Simulation summary

With LDA, we obtain for a (11-20) slab of Co₄Ga₃Zn (R-3m, #166) (10.0 Å slab) a vacuum work function of 5.1 eV.